Simulation summary

When a C atom (bonded to 2 C at 1.42 to 1.43 Å with an angle of 138°; 2.5 Å from the defect's centre; 2.9 Å into the 4H-SiC from the interface at the Si face (0001) of 4H-SiC) at a C vacancy with 3 N in place of 3 Si beside it (charge +2; spin moment 1 μB; 3.7 Å into the 4H-SiC from the interface at the Si face (0001) of 4H-SiC) in a stack of 4H-SiC with SiO₂ films on its polar faces is calculated with HSE06 (remark: one small model of the interface; includes a wider rearrangement of the stack; atoms move off their sites), the IAO partial charge on C in the ground state is 0.08 e.